Computed values

At the r²SCAN+U level, Ba1 O5 Pu1 Rb2 [#71] shows an E_above_hull of 20 meV/atom and a mass density of 6.06 g/cm³.